WC(10-10) (P-6m2) on top of CoAl(110) (Pm-3m); r2SCAN+rVV10; ideal work of separation: 4.63 J m-2; smallest cross-interface atomic separation: 1.85 angstrom; contact potential across the interface: 0.430 eV
BaTiO3(100) (Amm2) on top of CdTe(100) (F-43m), fit 2; r2SCAN+rVV10; ideal work of separation: 0.603 J m-2; smallest cross-interface atomic separation: 2.30 angstrom; interfacial dipole shift: -0.831 eV
IrF3(10-14) (R-3c) on top of SrTe(100) (Fm-3m), fit 2; r2SCAN+rVV10; ideal work of separation: 2.13 J m-2; smallest cross-interface atomic separation: 2.22 angstrom; interfacial dipole shift: 3.20 eV
zirconium gallium antimonide (Zr10Ga3Sb3) (No. 189); DFT-r2SCAN; net magnetization: 0.00 μ_B/atom